{"formula": "CaLaZn4", "sg": "Imm2", "xc": "r2SCAN+rVV10", "mass per unit volume [g/cc]": 5.75, "ΔE vs. competing phases [meV/atom]": 1, "cohesive energy per atom [eV per atom]": 2.54, "DOS at EF [per eV per atom]": 0.73}
{"formula": "Ni16Sn15MoO48", "sg": "P1", "xc": "r2SCAN+U", "cell volume per atom [A^3/atom]": 11.1}
{"formula": "HfZrOs2", "sg": "Fm-3m", "case": "(100)-oriented surface", "xc": "r²SCAN", "workfunction [eV]": 3.40}
{"formula": "Cu2ZnIn2S5", "sg": "Cm", "case": "(312)-oriented surface", "xc": "r²SCAN", "surface energy [J/m2]": 0.53}